Calculated properties

Within optB88-vdW, Bi substituting for Se (site 1 of 3) in NbWSSe3 (space group P3m1) (1 in 12) is found to have a density of states within about 0.4 eV of the Fermi energy of 0.321 states/eV per atom.
the (10-10) ZnO surface (11.2 Å thick) was studied in PBE, where its E_vac − E_CBM equals 4.9 eV. Experiment gives it an electron affinity of 4.6 eV (single crystal, (10-10) face, sputtered and annealed, extrapolated to time zero after annealing, ARUPS).